{"compound": "CuI2Cl", "space_group": "P2_1/m", "method": "LDA", "bulk modulus [GPa]": 31}
{"compound": "GaN", "system": "Sb_Ga, substitution level 1/18", "method": "r²SCAN", "lattice constant a [Å]": 3.201, "lattice constant c [Å]": 5.280, "mean distance from the doped site to its 4 nearest neighbours [Å]": 2.254, "change in volume per atom [%]": 2.986}
{"compound": "Pd2Se3", "space_group": "R-3c", "system": "Pd_Se⁰, Se-rich environment, 30 atoms per supercell", "method": "OFR2", "remark": "doubtful: it includes the strain energy of another functional's geometry", "formation energy [eV]": 2.08}
{"compound": "Rb2ZrCl4Br2", "space_group": "C2/m", "system": "(010) facet, slab thickness = 7.2 Å", "method": "r²SCAN+SOC", "electron affinity [eV]": 3.58}
{"compound": "Mg8La", "space_group": "I4/mmm", "system": "(110) facet, slab thickness = 6.8 Å", "method": "optB88-vdW", "work function [eV]": 3.48}
{"compound": "Ti3Pt2NiSi3", "space_group": "P3m1", "method": "PET-OMat-S (machine-learned potential)", "shear modulus (Hill average) [GPa]": 76.16, "Young's modulus (Hill average) [GPa]": 196.9, "elastic constant C11 [GPa]": 261.2, "elastic constant C12 [GPa]": 108.0, "elastic constant C13 [GPa]": 99.95, "elastic constant C33 [GPa]": 284.3}
{"compound": "NaO", "space_group": "Cmce", "system": "(110) facet, slab thickness = 8.6 Å", "method": "HSE06", "theoretical band gap [eV]": 3.19}
{"compound": "Rb2VMnF6", "space_group": "Fm-3m", "method": "r²SCAN", "largest spin moment on one atom [μB]": 4.593}
{"compound": "ZrS2I2", "space_group": "C2/m", "system": "free-standing 2D crystal, layer count 4", "method": "LDA", "ionization energy [eV]": 6.16}
{"compound": "MgY2Ag", "space_group": "P4/mmm", "system": "(110) surface, 13.0 Å film", "method": "HSE06", "remark": "doubtful: it includes the strain energy of another functional's geometry", "surface energy [J/m2]": 1.05}
{"compound": "SnSbSe3", "space_group": "R-3", "method": "r²SCAN+D3(BJ)", "volume [Å³/atom]": 28.6}
{"compound": "Au2Al", "space_group": "Pnma", "system": "(100) facet, slab thickness = 13.6 Å", "method": "HSE06", "theoretical band gap [eV]": 0.00, "measured": "bulk Au2Al (phase not stated): band gap 0 eV (metallic, no gap)"}